Simulation summary

PBE run on RhCo2 (P-3m1, trigonal) finished: formation energy = 0.07 eV per atom
PBEsol run on CaZnO2 (Cmmm) finished: formation energy = -2.15 eV per atom
PET-MAD-S 1.6 (machine-learned potential) run on BaPbBiSbS6 (Cm) finished: formation energy = -0.75 eV per atom
optB86b-vdW run on GeSi2N4 (Pm, monoclinic) (remark: doubtful: it includes the strain energy of another functional's geometry) finished: formation energy = -0.84 eV per atom
MACE-MPA-0+D3(BJ) (machine-learned potential) run on GaLu3O6 (R3) finished: formation energy = -3.41 eV per atom
r2SCAN run on K2NaAlAs2 (Ibam, orthorhombic) (remark: doubtful: it includes the strain energy of another functional's geometry) finished: formation energy = -0.73 eV per atom
PBEsol run on ScBiAl2O6 (R3, rhombohedral) finished: formation energy = -2.75 eV per atom
PBE run on Ta2MoO8, 2D slab finished: formation energy = -2.34 eV per atom
PBE run on CaCH2O3Cl (C2/m) (remark: doubtful: it includes the strain energy of another functional's geometry) finished: formation energy = -1.66 eV per atom
PBE run on GaInO3 (R-3, rhombohedral) finished: formation energy = -1.63 eV per atom
SevenNet-0 (machine-learned potential) run on W2MoTaN4 (P3m1, trigonal) finished: formation energy = -0.47 eV per atom
PBE run on WMoGeSi3 (P4mm, tetragonal) (remark: doubtful: it includes the strain energy of another functional's geometry) finished: formation energy = -0.25 eV per atom
r2SCAN run on Ti2SiGeO8 (Immm, orthorhombic) finished: formation energy = -2.79 eV per atom
PBEsol run on brannerite-type cadmium metavanadate finished: formation energy = -2.16 eV per atom
PBE run on Si5CGe4 (I-4m2) finished: formation energy = 0.22 eV per atom
LDA run on Ga4Te3S (Cm, monoclinic) finished: formation energy = -0.38 eV per atom
PBE run on MnFeNi2 (Pmmm, orthorhombic) finished: formation energy = -0.01 eV per atom
MACE-MPA-0 (machine-learned potential) run on In2GaAlSb3As (Amm2) finished: formation energy = -0.17 eV per atom
r2SCAN+rVV10 run on Na4MoWO8 (F-43m, cubic) finished: formation energy = -2.31 eV per atom
r2SCAN run on Tl4Al4P4SbAs3 (P3m1, trigonal) finished: formation energy = -0.17 eV per atom
r2SCAN+D3(BJ) run on Hf3ZrC2Si2 (Pm, monoclinic) (remark: doubtful: it includes the strain energy of another functional's geometry) finished: formation energy = -0.49 eV per atom
revTPSS run on MgI2O6 (P3) (remark: doubtful: it includes the strain energy of another functional's geometry) finished: formation energy = -0.91 eV per atom
PBEsol run on Li2CO3 (P21/m) finished: formation energy = -1.94 eV per atom [measured: Li2CO3 (C2/c): formation enthalpy -1215.9 kJ/mol (298 K)]
PBE run on CoNiAl2 (Pmm2, orthorhombic) finished: formation energy = -0.35 eV per atom